Computed values

Q: What does PET-MAD-S 1.6 (machine-learned potential) give for monoclinic CaPtAs$_{2}$O$_{8}$ in C2/m, no. 12 (biaxially strained by +2% in the (001) plane)?
A: The volume is 13.3 Å³ per atom.

Q: What does MACE-MPA-0 (machine-learned potential) give for orthorhombic Ti$_{3}$Ni$_{3}$InGa$_{2}$ in Amm2, no. 38?
A: The volume is 14.7 Å³ per atom.

Task: estimate the PET-OMAD-S (machine-learned potential) result for cubic Sc$_{2}$IrCu in Fm-3m, no. 225.
Answer: volume 16.3 Å³ per atom

Task: estimate the PBEsol result for Ba2Rh in P-3m1.
Answer: volume 40.1 Å³ per atom